DFT results

1. Al3InP4 (P-43m), +1% biaxial strain in the (001) plane, other dimensions held: GLLB-SC directionally averaged hole effective mass (harmonic mean) 0.382 m_0
2. M'-YTaO4 (P2/c), +3% biaxial strain in the (100) plane: PBEsol directionally averaged hole effective mass (harmonic mean) 1.892 m_0, energy relative to the unstrained structure 16.34 meV/atom, average in-plane stress (tensile positive) 6.908 GPa
3. SnPtS2Se2 (P2/m): optB88-vdW directionally averaged hole effective mass (harmonic mean) 0.307 m_0
4. rhombohedral SnZn2SiO6 (R3), +2.4% biaxial strain in the (0001) plane: PBE directionally averaged hole effective mass (harmonic mean) 2.858 m_0, energy relative to the unstrained structure 14.24 meV/atom, average in-plane stress (tensile positive) 8.619 GPa
5. orthorhombic TaSb2BiO10 (Amm2): PBE (remark: doubtful) directionally averaged hole effective mass (harmonic mean) 3.190 m_0
6. GeSi2 (P-3m1), +2% biaxial strain in the (0001) plane: r²SCAN directionally averaged hole effective mass (harmonic mean) 0.210 m_0, energy relative to the unstrained structure 10.88 meV/atom, average in-plane stress (tensile positive) 3.997 GPa
7. tetragonal ordered Hf0.25Zr0.75O2 (I-42m), +0.75% biaxial strain in the (110) plane: PBEsol (remark: doubtful) directionally averaged hole effective mass (harmonic mean) 1.226 m_0
8. hexagonal GeZn2O3 (P63mc): PBE directionally averaged hole effective mass (harmonic mean) 2.957 m_0